With r2SCAN meta-GGA, we obtain for trigonal Sc3Fe8Al in P3m1, trigonal a magnetic moment per atom of 0.0 μB per atom.

Calculations on orthorhombic LaAg in Pnma, orthorhombic with r2SCAN meta-GGA yield a magnetic moment per atom of 0.0 μB per atom.

With HSE06 hybrid DFT, we obtain for cubic K3BF6 in Fm-3m, cubic a magnetic moment per atom of 0.0 μB per atom.

With DFT (PBE), we obtain for orthorhombic Na2CdH4 in Fddd, orthorhombic a magnetic moment per atom of 0.0 μB per atom.